Computed values

monoclinic Nb-Co-Ir compound Nb4CoIr3 (Pm)
functional: PBEsol
density of states N(E) averaged over approximately E_F ± 0.4 eV: 0.757 states/eV per atom

cubic Sc-Ag-Zn compound ScAgZn2 (Fm-3m), neutral V_Ag center, cell size N_atoms = 32
functional: r2SCAN
density of states N(E) averaged over approximately E_F ± 0.4 eV: 0.416 states/eV per atom

Ca2PtAuN (P4/mmm), S substituting for N, 1 in 8
functional: HSE06
density of states N(E) averaged over approximately E_F ± 0.4 eV: 0.320 states/eV per atom

Ca2Zn3In (Cm), Hg substituting for In, 1 in 4
functional: HSE06
density of states N(E) averaged over approximately E_F ± 0.4 eV: 0.406 states/eV per atom

monoclinic Mn-Fe-Co-Ni compound Mn4Fe8CoNi (C2)
functional: PBEsol
remark: doubtful: it relaxed to a cell whose proportions differ from the given one's by over 8%
density of states N(E) averaged over approximately E_F ± 0.4 eV: 1.224 states/eV per atom
spin polarisation near the Fermi level: -15.27 %
largest local magnetic moment (spin contribution): 1.753 μB
mixing enthalpy with respect to Imm2 Mn2Fe4Co and Imm2 Mn2Fe4Ni: -6.790 meV/atom

rhombohedral titanium tungsten aluminum carbide (Ti4WAl2C3) (R3m), neutral V_Ti center (site 4 of 4), cell size N_atoms = 40
functional: PBEsol
density of states N(E) averaged over approximately E_F ± 0.4 eV: 0.389 states/eV per atom

orthorhombic Nb-Pt compound Nb8Pt (Fmmm)
functional: r2SCAN
density of states N(E) averaged over approximately E_F ± 0.4 eV: 0.858 states/eV per atom

tetragonal Zr-Pd-Al compound Zr3Pd2Al (P4/mmm)
functional: r2SCAN
density of states N(E) averaged over approximately E_F ± 0.4 eV: 0.856 states/eV per atom

Zr5Ge3N (P63/mcm), Hf substituting for Zr (8-fold site), 5% Hf
functional: HISS
density of states N(E) averaged over approximately E_F ± 0.4 eV: 0.326 states/eV per atom

rhombohedral W-Mo compound W4Mo3 (R3m), neutral V_W center (next to 5 Mo and 3 W), cell size N_atoms = 28
functional: r2SCAN
density of states N(E) averaged over approximately E_F ± 0.4 eV: 0.509 states/eV per atom

Ti5Ge2Sb (I4/mcm), neutral Sb-on-Ge antisite, 32-atom cell
functional: v2-sregTM
density of states N(E) averaged over approximately E_F ± 0.4 eV: 0.937 states/eV per atom

NiAg4Al5 (Pm)
functional: optB86b-vdW
density of states N(E) averaged over approximately E_F ± 0.4 eV: 0.278 states/eV per atom